DFT results

crystal & space group & method & result \\
\hline
CsTi$_3$Si$_2$O(PO$_4$)$_6$ & #15 & r²SCAN+U & electron DOS effective mass 12 m_0; N$_c$ at room temperature 1.1e+21 per cm³; CB1–CB2 separation within the CBM spin channel 0.00 eV; energy distance to the bottom of the conduction band of opposite spin 0.02 eV; hole density-of-states effective mass 12 m_0; valence band effective density of states N$_v$ at room temperature 1.1e+21 per cm³ \\
Li$_2$BaThBr$_8$ & #10 & r²SCAN+rVV10 & electron DOS effective mass 11 m_0; N$_c$ at room temperature 9.5e+20 per cm³; energy separation to the next conduction band 0.00 eV; hole effective mass 3.5 m_0; hole density-of-states effective mass 5.9 m_0; valence band effective density of states N$_v$ at room temperature 3.6e+20 per cm³ \\